First-principles data

At the WC level, InGaAl2N4 (Pm) shows a m$_{e}$* of 0.21 m_e.

According to HSE06, pyrochlore lead pyrotantalate (at 3 GPa) has a calculated bandgap energy of 2.51 eV.

At the PBE level, aluminum arsenide (-0.5% biaxial strain in the (001) plane) (remark: doubtful) shows a m$_{e}$* of 0.32 m_e. Experimentally, unstrained AlAs (zinc blende, F-43m) has an electron mass of 0.71 m_e (density-of-states).

At the PBE+D3(BJ) level, Bi1 In2 Sb1 (P4mm, #99) (+2.25% biaxial strain in the (001) plane, other dimensions held) shows an average nearest-neighbor distance of 3.096 Å, a shortest center-to-vertex distance in the Sb coordination polyhedron of 3.056 Å and a distance from antimony to the furthest atom in its first coordination sphere of 3.078 Å.